hydroxylated alpha-phase Al2O3 (0001) with 15.3 × 10¹⁴ bridging OH groups per cm², surface O atom (bonded to H and 2 Al, and to Al of the adsorbate; donating an H bond to O; 0.2 Å above the adsorbate-free surface's top heavy atom) beside the adsorbed product of the step O-SiMe3* + Al2Me6 → O-Al2Me5* + SiMe4 (earlier: SiMe3(NMe2) binds at O-H and loses NMe2 as HNMe2), areal coverage of 0.73 per square nanometer; PBEsol ΔSCF on r2SCAN+rVV10 geometries (remark: its lab check passed, but had no case like this; the product may have lower forms); O 1s core-electron binding energy (CEBE) from the adsorbate-free substrate's vacuum level on a scale anchored to one measured line 536.14 eV; O 1s relative binding energy (substrate line set to zero) 1.80 eV
elementary step SiICH2CHCH2* → CH2CHCH2* + SiI* on the (011) surface of PtSi; non-spin-polarized r2SCAN+rVV10//rev-vdW-DF2 (remark: the same calculation in rev-vdW-DF2 missed its lab check; these minima needn't be the lowest); Ea,fwd (from the adjacent pre-TS minimum) 0.031 eV; reverse barrier height measured from the first local minimum past the saddle point 0.104 eV
Si(100)-(2×1), with one F on each dimer atom, O atom (bonded to Mo) of intact adsorbed MoO2Cl2, coverage 0.85 per nm²; r2SCAN on r2SCAN+rVV10 geometries (remark: a bond of the surface opens; less sure, as electrons probably drifted into a level that the hole pulls down); Q_Bader of O (final state, incl. core-hole charge) -0.49 e; Bader electrons gained by the adsorbate upon core-hole creation (overestimates the charge transfer) 0.45
rocksalt MgO with 2 Mg replaced by Be in a supercell of 16 formula units, one special quasirandom structure, (001) film biaxially strained by -2%, space group P1, pseudocubic a ≤ b; r2SCAN+rVV10 (remark: not checked against measurements); lattice parameter a 4.080 angstrom; lattice constant b 4.096 angstrom; c lattice parameter 4.217 angstrom; V per formula unit 17.62 Å3; maximum deviation from 90° of the angles between lattice vectors 0.5 °
amorphous InGaZnO4 (a-InGaZnO4), O atom (neighbours Ga at 1.91 Å (which has 5 O), In at 2.16 Å (5 O), In at 2.17 Å (5 O), In at 2.22 Å (6 O)), sample 4, generated by quenching, no defect introduced; DFT-r2SCAN (remark: not checked against measurements; a learned potential made the glass); initial-state contribution to the O 1s binding energy shift from the average over O atoms in the defect-free film 0.25 eV
alpha-quartz SiO2 (P3221), Ag on Si's site, charge -2, spin 1/2, about C2 symmetry, nucleus: O with 2 Si at 1.62 to 1.65 Å, 4.43 Å from the atom with the most spin, mean of 2 alike; DFT-HSE06; ¹⁷O principal hyperfine coupling constant (smallest in magnitude) -0.02 MHz; ¹⁷O HFC principal value Aii (second largest in magnitude) -0.09 MHz; largest-magnitude principal value of the ¹⁷O hyperfine tensor -5.24 MHz; A_iso^core(¹⁷O) 1.32 MHz
gas-phase dissociation Cu(acac)(PF3)⁺ → Cu(PF3) + acac⁺ (rearranged), acac: acetylacetonato; ωB97M-V//ωB97X-D3(BJ) (remark: not checked against measurements); D(0 K) 4.88 eV
Ru(0001) (clean surface), reaction Hf(NMe2)4 → Hf(NMe2)3* + NMe2* (Hf(NMe2)4 = tetrakis(dimethylamido)hafnium) at a full inhibitor layer of acetylacetone (enol) (bound by Hacac → C5H7O2* + ½ H2; 2.5 per nm²), 1.57 nm² periodic slab, gas held at 10 Pa; transition-state theory on rev-vdW-DF2//r2SCAN+rVV10 (remark: not checked against measurements; from a constrained structure, not a true saddle; the inhibitors move aside, over an unknown barrier; with estimated vibrations); log10 of the forward rate constant from the adsorbed state (s⁻¹) at 250 °C -6.1
gas-phase reaction MoOF4 + cyclo[NHSiH2NHSiH2] → MoO(cyclo[NSiH2NHSiH2])F3 + HF, second reactant: a molecular model of a silazane ring of two Si; surface modeled: silicon nitride; CCSD(T)//ωB97X-D3(BJ) (remark: not checked against measurements; a structure keeps a stray imaginary mode); ΔrH(298 K) 5.6 kJ/mol
second intermediate in the aqueous cleavage of the Si-Si bond of Si(SiH3)(PH2)(OH)-SiH3 (a cluster model of silicon with phosphorus) by OH⁻, 3 further explicit waters, etchant at 1 mol/L, associative path; at this point: with the bond broken and a new group on the center; ωB97M-V/SMD//B3LYP-D4; IAO-derived charge of the silicon center 1.19 e; leaving Si atom charge (IAO) -0.24 e
the gas-phase ion-pair formation e⁻ + CBrI3 → CI3⁺ + Br⁻ + e⁻; B2GP-PLYP-D3(BJ)//ωB97X-D3(BJ) (remark: not checked against measurements); thermochemical threshold Eth(0 K) 6.31 eV
splitting of the silicon–fluorine bond of Si(SiH3)3–F (a cluster mimicking silicon etched with a halogen) by OH⁻ in water, 1 further explicit water, etchant at 1 mol/L, associative path; ωB97M-V/C-PCM//B3LYP-D4 (remark: this method missed its lab check; no saddle was found, so a constrained structure stands in for it; with so few waters the separated reactants lie too high, so the etchant seems too reactive); Gibbs energy of activation for TS1 measured from the separated reactants (Si-O formation and H transfer, 25 °C) 29.2 kJ/mol
N on O's site in amorphous Ga2O3, charge 0, with N bonded to Ga at 1.87 Å, Ga at 1.94 Å, Ga at 1.95 Å; DFT-r2SCAN (remark: a learned potential made the glass); net charge on that N (Bader partitioning) -1.16 e
gaseous GeMe3(NHMe), name: trimethyl(methylamino)germane; B2GP-PLYP-D3(BJ)//ωB97X-D3(BJ) (remark: not checked against measurements); vertical ionization energy 8.35 eV; adiabatic ionization energy 7.68 eV
OH/NH-terminated β-Si3N4(0001) (6.0 OH/nm², 6.0 NH/nm²), etch step (*N)2SiF2 + HF(g) + NH3(g) → (*N)SiF3 + *NH + NH3(g) (HF breaking the Si-N back bond, with NH3 as the proton's relay; once the site has reacted with 1 HF; the site also has a dative bond to *NH2), 1.50 nm² surface cell; r2SCAN+rVV10 (remark: the surface is metastable, as it has a lower form); ZPE(separated products) − ZPE(separated reactants) 0.13 eV
gaseous GeCl(NH2)2⁻, singlet, anion of: diamidochlorogermanium; ωB97X-D3(BJ); interatomic distance d(Ge-Cl) 2.469 angstrom; centre-to-ligand Ge–N distance 1.905 angstrom; θ(Cl–Ge–N) 96 °; angle between two Ge–N bonds 95 °
the gas-phase reaction Hf(nPr)(OMe)3 → HfH(OMe)3 + propene; transition-state theory on PBE0-D3(BJ) (remark: not checked against measurements); log10 k∞ (s⁻¹) at 200 °C -2.7; log10 k∞ (s⁻¹) at 300 °C 0.1; log10 k∞ (s⁻¹) at 400 °C 2.1
amorphous HfO2 with 6.7 OH/nm², reaction Hf(NMe2)4 → HfC8H24N4(H)* (in which the surface's O-H bond parts, with what it took from the surface in brackets; Hf(NMe2)4 = tetrakis(dimethylamido)hafnium) at a full inhibitor layer of ethanol (bound by EtOH + OH* → C2H5O* + H2O; 5.9 per nm²), less one molecule per cell,, 1.19 nm² supercell; ωB97M-V//r2SCAN+rVV10 (remark: not checked against measurements; a product has no bond to the surface, and might desorb; one patch of a glass that a learned potential made); final-state energy with products adsorbed, relative to reactants at infinite separation -0.27 eV
the aqueous cleavage of the Ge-Ge bond of Ge(SiH3)2(OH)-GeH3 (a cluster model of SiGe) by HF, 3 further explicit waters, etchant at 1 mol/L, direct path with no adduct; r2SCAN-D4/SMD//B3LYP-D4 (remark: this method missed its lab check); ΔG of the reactant complex vs. separated reactants (25 °C) 14.6 kJ/mol; free-energy barrier from the separated reactants for Ge–F bond formation and Ge–Ge bond cleavage with 4 hydrogen transfers at 25 °C 131.8 kJ/mol; free energy of the product complex with respect to the isolated reactants at 25 °C 13.3 kJ/mol
transition state of the gas-phase protolysis CoCp(CO)2 + CH3OH → Co(CH3O)(CO)2 + CpH, via the spin-singlet route; ωB97X-D3(BJ); distance between the H and C atoms of the bond being made 1.25 angstrom; Mayer bond order of the developing hydrogen–carbon bond 0.64
TiN(001)/P4mm-KNbO3(001)/TiN(001) capacitor under short-circuit boundary conditions, 17 cation planes thick, ending in NbO2, rock-salt TiN strained to fit the film, abrupt single-domain model; r2SCAN+rVV10 (remark: not checked against measurements; the electrode is strained by up to 6.0%; sensitive to the k-mesh; carriers spilled into the film in r2SCAN+rVV10, so barriers and fields reflect a pinned band edge, not the interface); out-of-plane electric field E_film (negative if opposed to the polarization P) -0.1 MV/cm
phosphosilicate glass (PSG) with P:Si = 1:8 (Si32P4O74 model), one He atom, deepest energy well in a single cell, centered 2.97 Å from the closest atom of the undisturbed matrix, with a closest contact of 2.98 Å between He and O; r2SCAN+rVV10 (remark: not checked against measurements; the glass is a bond-switching model); solution energy (relative to the free gas, negative if bound) -0.04 eV; zero-point energy (ZPE) contribution to the energy of solution 0.02 eV
Ga–As pair (neutral atoms, isolated), most stable electronic state found within the spin-unrestricted approach; scalar-relativistic r2SCAN; net number of unpaired electrons at 0.6 Å 0.00; net number of unpaired electrons at 0.7 Å 2; net number of unpaired electrons at 0.8 Å 0.00; net number of unpaired electrons at 0.9 Å 0.00; net number of unpaired electrons at 1 Å 0.00; net number of unpaired electrons at 1.1 Å 0.00
LiF(100), reaction Li* + F* + H(Me2amd)(g) → Li(Me2amd)* + HF(g) (Me2amd = N,N'-dimethylacetamidinate) at a top Li atom (originally bonded to 5 F), 1.18 nm² surface cell; rev-vdW-DF2//r2SCAN+rVV10 (remark: not checked against measurements); ΔE of ligand uptake 2.12 eV
monoclinic ZrO2(-111), hydroxylated (4.5 bridging OH per nm²), reaction MoO2Cl2 → MoO2Cl* + Cl*, 1.33 nm² supercell; r2SCAN+rVV10 (remark: this method missed its lab check on barriers; includes a rearrangement of the surface; other bonds change too); activation energy from the adsorbed state 0.60 eV
wurtzite-type GaN with boron substituted on 8.33% of the cation sites, (0001) film, -2% epitaxial strain, one Ga44B4N48 SQS supercell, single-domain state; DFT (LDA) (remark: the same calculation in r2SCAN+rVV10 missed its lab check); clamped-film piezoelectric coefficient d33,f along the film normal 0.89 pm/V
adlayer of CoCp on Co/Si-terminated CoSi(100), surface cell area 1.17 nm²; optB88-vdW//rev-vdW-DF2 (remark: not checked against measurements); E_form per adsorbate (mean, 0.9 nm⁻², reference states Co(s), CH4(g), H2(g)) 4.29 eV; E_form per adsorbate (mean, 1.7 nm⁻², reference states Co(s), CH4(g), H2(g)) 4.29 eV; E_form per adsorbate (mean, 2.6 nm⁻², reference states Co(s), CH4(g), H2(g)) 4.46 eV; E_form per adsorbate (mean, 3.4 nm⁻², reference states Co(s), CH4(g), H2(g)) 4.57 eV; E_form per adsorbate (mean, 4.3 nm⁻², reference states Co(s), CH4(g), H2(g)) 5.16 eV
C11b MoSi2 (9 2 -1)/(-4 3 -19) 88° asymmetric grain boundary; LAK + Landauer transport (remark: the same calculation in r2SCAN missed its lab check on pure metals' clean boundaries; a form of nearly equal energy has another resistance; sensitive to the cell, as the crystal has few channels); areal resistance 28.8 fΩ m²; mean probability of electron backscattering into the (9 2 -1) grain for incidence from that grain 74.1 %; mean probability of electron backscattering into the (-4 3 -19) grain for incidence from that grain 78.0 %; Landauer conductance divided by cross-sectional area 0.02638 ×10¹⁵ S/m²
ionization of [Cu(HSO4)(H2O)3] in water to its conjugate base [Cu(SO4)(H2O)3]⁻ and H⁺, ligand, in any protonation state: sulfate; r2SCAN-D4/SMD//B3LYP-D4 with no outer waters and a literature proton hydration energy (remark: the same calculation in ωB97M-V/SMD missed its lab check; the method's mean absolute error on like measurements is 4.0 log units); negative base-10 logarithm of the acid dissociation constant at 25 °C 1.2
gaseous InMe2(NCMe), name: (acetonitrile)dimethylindium; ωB97M-V//ωB97X-D3(BJ) (remark: not checked against measurements); adiabatic ionization energy 4.77 eV
bare W(110) versus amorphous Si3N4 with 4.3 NH2 and 4.3 NH per nm², initial uptake of MoO2Cl2 after the inhibitor dichlorodimethylsilane (100 Pa; a layer with a one-molecule gap in each cell wherever it stays), precursor at 10 Pa; transition-state theory on r2SCAN+rVV10 (no better than guessing on published processes) (remark: this method missed its lab check on sticking probabilities; first steps on ideal surfaces, not a film's selectivity; one patch of a glass that a learned potential made; the slab has a lower form; this approach missed its lab check on selectivity; uptake on Si3N4 is rough; uptake on W(110) may be too high); base-10 logarithm of the uptake rate on W(110) relative to Si3N4 at 250 °C 4.2; base-10 logarithm of the uptake rate on W(110) relative to Si3N4 at 400 °C 3.8; base-10 logarithm of the uptake rate on W(110) relative to Si3N4 at 550 °C 3.5
bare Rh(111) slab, O atom (in C4MoO4; bonded to C; O-C 1.14 Å; one of 2 alike) of reacted Mo(CO)6 (split into C4MoO4 (on Rh) and 2 × CO (on Rh)), areal coverage of 1.01 per square nanometer; PBEsol ΔSCF on r2SCAN+rVV10 geometries (remark: its lab check passed, but had no case like this; other products may be lower; a charge-transfer final state, so the main line may lie higher); EB(O 1s) (EF = 0, calibrated to one experimental line) 531.63 eV